Computed values

With r2SCAN, we obtain for Ge located at the Σ7 (0001) twist grain boundary of hcp Ru (one solute atom per 1.33 nm²) (remark: not checked against measurements) an E_seg^FS (substitutional site in bulk Ru → most stable site on either fracture surface, negative = bound) of -1.71 eV.